First-principles data

ωB97M-V//ωB97X-D3(BJ) gives gaseous GeHF2Cl (name: chlorodifluorogermane) (remark: not checked against measurements) an adiabatic ionization energy of 12.00 eV, an adiabatic electron affinity of 1.03 eV and an anion vertical detachment energy of 3.20 eV. r2SCAN-D4//ωB97X-D3(BJ) predicts that gaseous RuOF2 (name: difluorooxoruthenium) (remark: not checked against measurements; a ground state's spin is unsure) has an adiabatic ionization energy of 10.18 eV. r2SCAN-D4//ωB97X-D3(BJ) predicts that gaseous Cu(OH)(Me-amd) (name: (N,N'-dimethylacetamidinato)(hydroxo)copper) (remark: not checked against measurements; a ground state's spin is unsure) has an adiabatic ionization energy of 7.23 eV. r2SCAN-D4//ωB97X-D3(BJ) predicts that gaseous RuO2(OH)2 (name: dihydroxodioxoruthenium) (remark: not checked against measurements) has an adiabatic ionization energy of 9.66 eV, a vertical electron affinity of 1.67 eV, an adiabatic electron affinity of 2.32 eV and an anion vertical detachment energy of 2.39 eV. B2GP-PLYP-D3(BJ)//ωB97X-D3(BJ) gives gaseous VO (name: vanadium monoxide) (remark: this method's mean absolute error is over its lab check's limit) an adiabatic ionization energy of 7.22 eV. PBE0-D3(BJ)//ωB97X-D3(BJ) gives gaseous BMe2(NEt2) (name: (diethylamino)dimethylborane) (remark: not checked against measurements) an adiabatic ionization energy of 8.03 eV. B2GP-PLYP-D3(BJ)//ωB97X-D3(BJ) gives gaseous CHFI2 (name: fluorodiiodomethane) (remark: not checked against measurements) an adiabatic ionization energy (the cation is rearranged) of 9.21 eV, a vertical electron affinity of 0.37 eV and an adiabatic electron affinity of 1.23 eV. B2GP-PLYP-D3(BJ)//ωB97X-D3(BJ) predicts that gaseous BBr2 (name: boron dibromide) has an adiabatic ionization energy of 7.07 eV. ωB97M-V//ωB97X-D3(BJ) gives gaseous TiF3(CO) (name: carbonyltrifluorotitanium) (remark: not checked against measurements) an adiabatic ionization energy of 8.30 eV. ωB97M-V//ωB97X-D3(BJ) gives gaseous Sc(SiH3)Cl (name: chloro(silyl)scandium) (remark: not checked against measurements) an adiabatic ionization energy (the cation is rearranged) of 6.68 eV. ωB97M-V//ωB97X-D3(BJ) gives gaseous CH2=CF (name: 1-fluorovinyl radical) an adiabatic ionization energy of 8.63 eV and an adiabatic electron affinity of 1.58 eV. CCSD(T)//ωB97X-D3(BJ) predicts that gaseous AlH2(NEt2) (name: (diethylamido)dihydridoaluminium) (remark: not checked against measurements) has an adiabatic ionization energy of 8.00 eV. ωB97M-V//ωB97X-D3(BJ) predicts that gaseous Hf(CF3)Cl2 (name: dichloro(trifluoromethyl)hafnium) (remark: not checked against measurements) has an adiabatic ionization energy (the cation is rearranged) of 5.60 eV. r2SCAN-D4//ωB97X-D3(BJ) gives gaseous B(CH2tBu)Cl2 (name: dichloro(neopentyl)borane) an adiabatic ionization energy of 9.42 eV. B2GP-PLYP-D3(BJ)//ωB97X-D3(BJ) gives gaseous AlMe2(NHtBu) (name: (tert-butylamido)dimethylaluminium) (remark: not checked against measurements) an adiabatic ionization energy of 7.95 eV. PBE0-D3(BJ)//ωB97X-D3(BJ) gives gaseous In(OiPr)2 (name: diisopropoxoindium) (remark: not checked against measurements; the ion is at best metastable) an adiabatic ionization energy of 6.89 eV. ωB97M-V//ωB97X-D3(BJ) predicts that gaseous SiCl(OiPr) (name: chloro(isopropoxo)silicon) (remark: not checked against measurements) has an adiabatic ionization energy of 8.92 eV. ωB97M-V//ωB97X-D3(BJ) gives gaseous Si(SiMe3)F (name: fluoro(trimethylsilyl)silicon) (remark: not checked against measurements) an adiabatic ionization energy of 7.27 eV. ωB97M-V//ωB97X-D3(BJ) gives gaseous SiCl2(NSi2H6) (name: dichloro(disilylamido)silicon) (remark: not checked against measurements) an adiabatic ionization energy of 6.78 eV. ωB97M-V//ωB97X-D3(BJ) gives gaseous Sc(OH) (name: hydroxoscandium) (remark: not checked against measurements; unsure, as CCSD(T) disagrees; spin-contaminated) an adiabatic ionization energy of 6.17 eV. B2GP-PLYP-D3(BJ)//ωB97X-D3(BJ) predicts that gaseous MoO2(OH)2 (name: dihydroxodioxomolybdenum) (remark: not checked against measurements) has an adiabatic ionization energy of 11.07 eV, a vertical electron affinity of -0.12 eV, an adiabatic electron affinity of 1.26 eV and an anion vertical detachment energy of 2.15 eV. ωB97M-V//ωB97X-D3(BJ) predicts that gaseous MoCl2(OtBu) (name: (tert-butoxo)dichloromolybdenum) (remark: not checked against measurements) has an adiabatic ionization energy of 7.75 eV. r2SCAN-D4//ωB97X-D3(BJ) gives gaseous CF3O (name: trifluoromethoxy radical) (remark: not checked against measurements; DFT may falsely share the charge between the ion's pieces) an adiabatic ionization energy (the cation is much stretched) of 12.74 eV. PBE0-D3(BJ)//ωB97X-D3(BJ) predicts that gaseous SiClI3 (name: chlorotriiodosilane) (remark: not checked against measurements) has an adiabatic ionization energy (the cation is rearranged) of 9.12 eV, a vertical electron affinity of 0.76 eV, an adiabatic electron affinity of 1.75 eV and an anion vertical detachment energy of 2.77 eV. ωB97M-V//ωB97X-D3(BJ) predicts that gaseous GeOBr2 (name: dibromooxogermanium) (remark: not checked against measurements) has an adiabatic ionization energy of 9.95 eV, a vertical electron affinity of 1.32 eV, an adiabatic electron affinity of 2.68 eV and an anion vertical detachment energy of 3.79 eV. ωB97M-V//ωB97X-D3(BJ) gives gaseous MgI2 (name: magnesium diiodide) (remark: not checked against measurements) an adiabatic ionization energy of 9.60 eV, a vertical electron affinity of 0.53 eV, an adiabatic electron affinity of 1.22 eV and an anion vertical detachment energy of 1.90 eV. r2SCAN-D4//ωB97X-D3(BJ) predicts that gaseous SiHFBr2 (name: dibromofluorosilane) has an adiabatic ionization energy of 10.40 eV. r2SCAN-D4//ωB97X-D3(BJ) gives gaseous pyrrolidine an adiabatic ionization energy of 7.60 eV. CCSD(T)//ωB97X-D3(BJ) gives gaseous SiH (name: silylidyne radical) an adiabatic ionization energy of 7.92 eV and an adiabatic electron affinity of 1.25 eV. ωB97M-V//ωB97X-D3(BJ) predicts that gaseous (CH3)2NCH2CHCH3 (remark: not checked against measurements) has an adiabatic ionization energy (the cation is rearranged) of 4.78 eV. PBE0-D3(BJ)//ωB97X-D3(BJ) predicts that gaseous Mo(MeCp)(CO)2 (name: dicarbonyl(methylcyclopentadienyl)molybdenum) (remark: a ground state's spin is unsure) has an adiabatic ionization energy of 6.81 eV. B2GP-PLYP-D3(BJ)//ωB97X-D3(BJ) gives gaseous SnCl3(NHMe) (name: trichloro(methylamido)tin) (remark: not checked against measurements; the ion is at best metastable) an adiabatic ionization energy of 8.86 eV.